Computed values

hybrid DFT (HSE06) predicts that BaLa7Y7HfO24 [P1] has a calculated band gap Eg of 6.2 eV.